Simulation summary

Calculations on Nb3SeIBr3Cl3 in P3m1 with r2SCAN+rVV10 yield a field gradient Vzz (I) of -4.49 ×10²¹ V/m², a field gradient's asymmetry (I) of 0.00, a quadrupole coupling size (I) of 74.6 MHz, a highest NQR line (I) of 22.4 MHz, a field gradient Vzz (Br) of 17.6 ×10²¹ V/m² and a field gradient's asymmetry (Br) of 0.92.

With DFT-r2SCAN, we obtain for Ba₂Pd₆GaSb in R3̄m a field gradient Vzz (Sb) of 5.80 ×10²¹ V/m², a field gradient's asymmetry (Sb) of 0.00, a quadrupole coupling size (Sb) of 76.1 MHz and a highest NQR line (Sb) of 22.8 MHz.